DFT results

r²SCAN+D3(BJ)+SOC run on LaOs2B2 (Fddd), C atom occupying a B lattice site, 1-in-12 replacement finished: electronic density of states near the Fermi level (within about 0.4 eV) = 0.379 states/eV per atom
v2-sregTM run on Pt3Cu4 (R3) finished: electronic density of states near the Fermi level (within about 0.4 eV) = 0.665 states/eV per atom
vdW-DF3-opt1 run on NbVCu2Ge4 (P4mm), Mo atom occupying a vanadium lattice site, 1-in-4 replacement finished: electronic density of states near the Fermi level (within about 0.4 eV) = 0.335 states/eV per atom
HSE06 run on Zr6FeAl2 (P-62m), neutral Al vacancy, supercell size: 27 atoms finished: electronic density of states near the Fermi level (within about 0.4 eV) = 0.834 states/eV per atom
SG4 run on Sc4As3Se (Cmmm), neutral As vacancy (site 2 of 2), supercell size: 32 atoms finished: electronic density of states near the Fermi level (within about 0.4 eV) = 0.345 states/eV per atom
PBEsol run on ordered Ba0.5Sr0.5Mg2 (F-43m), neutral Sr self-interstitial, supercell size: 24 atoms finished: electronic density of states near the Fermi level (within about 0.4 eV) = 0.775 states/eV per atom
HSE06 run on HfAlC2 (P4/mmm), Zn atom occupying an Al lattice site, 1-in-8 replacement finished: electronic density of states near the Fermi level (within about 0.4 eV) = 0.427 states/eV per atom
HSE06 run on CaNi4Ga8 (C2/m) finished: electronic density of states near the Fermi level (within about 0.4 eV) = 0.264 states/eV per atom
MS-B86bl run on FeAl6 (Cmcm), Ni atom occupying a Fe lattice site, 1-in-4 replacement finished: electronic density of states near the Fermi level (within about 0.4 eV) = 0.376 states/eV per atom
AM05 run on Ba8AuAg3 (R-3m), neutral Au-on-Ag antisite defect, supercell size: 24 atoms finished: electronic density of states near the Fermi level (within about 0.4 eV) = 0.679 states/eV per atom
r²SCAN+rVV10 run on Zr3ZnIn2 (P4/mmm), Ag atom occupying an In lattice site, 1-in-18 replacement finished: electronic density of states near the Fermi level (within about 0.4 eV) = 0.720 states/eV per atom
PBEsol run on ScPtAg (P21/m) finished: electronic density of states near the Fermi level (within about 0.4 eV) = 0.505 states/eV per atom
AM05 run on Sr2Mg2ZnCu3Si4 (Cm) finished: electronic density of states near the Fermi level (within about 0.4 eV) = 0.368 states/eV per atom
r²SCAN-L run on Al4Ni (C2/m) finished: electronic density of states near the Fermi level (within about 0.4 eV) = 0.350 states/eV per atom
PBEsol run on YSc2N3 (P-3m1), neutral Y vacancy, supercell size: 24 atoms finished: electronic density of states near the Fermi level (within about 0.4 eV) = 0.372 states/eV per atom
vdW-DF2 run on CoPt3 (I4/mmm) finished: electronic density of states near the Fermi level (within about 0.4 eV) = 1.317 states/eV per atom, spin polarisation in the vicinity of the Fermi level = -23.96 %, maximum spin magnetic moment on a single atom = 1.770 μB; vs experiment: CoPt3 (L1_2 ordered, Pm-3m): ordered moment 1.64 μB (for Co, bulk, chemically ordered, polarized neutron scattering)